We ran HSE06 on a rhodium interstitial defect in alpha-gallium nitride (charge +1, spin 1, about C3v symmetry, nucleus: Ga with 4 N at 1.94 to 1.96 Å, 3.95 Å from the atom with the most spin, mean of 3 alike) (remark: the isotropic part lacks core polarization) and found that its isotropic ⁶⁹Ga hyperfine coupling a is 21.7 MHz and its axial ⁶⁹Ga hyperfine coupling b (A∥ = a + 2b) is 2.25 MHz.

We ran HSE06 on gallium-site titanium adjacent to gallium-site aluminum in beta-gallium oxide (charge 0, spin 1/2, on the Ga site with 6 O at a mean 2.00 Å and the Ga site with 6 O at a mean 2.00 Å, about C1 symmetry, nucleus: Ga with 4 O at 1.83 to 1.87 Å, 3.29 Å from the atom with the most spin) (remark: rough, as it's sensitive to the k-mesh; the isotropic part lacks core polarization) and found that its isotropic ⁶⁹Ga hyperfine coupling a is 44.6 MHz and its axial ⁶⁹Ga hyperfine coupling b (A∥ = a + 2b) is 1.45 MHz.